## monoclinic CuAgSe (C2/m)
r2SCAN results
Drude plasma energy ħΩ_p: 0.96 eV
root-mean-square Fermi velocity: 3.86 ×10⁵ m/s
ρ_0λ product: 226 ×10⁻¹⁶ Ω m²
min. plasma freq.: 0.55 eV
maximum plasma frequency: 1.27 eV
product of bulk resistivity and mean free path (ρ_0λ) along the optimal axis: 138 ×10⁻¹⁶ Ω m²

## Er8CoGa3 (P63mc)
r2SCAN results
Drude plasma energy ħΩ_p: 0.23 eV
root-mean-square Fermi velocity: 1.83 ×10⁵ m/s
min. plasma freq.: 0.21 eV
maximum plasma frequency: 0.23 eV